DFT results

Fm-3m Na2O(111) on R-3m RbHoO2(10-14)
functional: r2SCAN+rVV10
W_sep: 0.588 J m⁻²
shortest distance across the interface: 2.23 angstrom
interface dipole potential: -0.561 eV